Computed values

PbSiO3 in Pm-3m, (111) in-plane biaxial strain of +0.8% | PBE (remark: doubtful) | static k value: 215
Al2InAs3 in I-4m2 | LDA (remark: doubtful) | static k value: 13
rock-salt RbH in Fm-3m | PBEsol | static k value: 8
rutile TiO2, (001) in-plane biaxial strain of +1% | LDA | static k value: 237; vs observed: unstrained TiO2 (rutile, P42/mnm): static permittivity = 85 (ceramic)